Simulation summary

freestanding (100)-oriented ZrO2 thin film 6 cation layers thick, cut from the ferroelectric orthorhombic Pca2_1 phase, polar axis along c, 1×2 supercell, clean surfaces, 1 Sr substituting for Zr in the outermost cation layer, 1 O vacancy, both per 51 Å² supercell by r²SCAN+rVV10 (remark: not checked against measurements) -> mean effective coordination number (ECoN) of Sr 4.6, average length of the bonds formed by strontium 2.501 Å, mean Bader charge q_B of strontium 1.64 e, minimum Sr–oxygen vacancy separation 2.38 Å, average change in host bond vectors far from the dopant sites 0.06 Å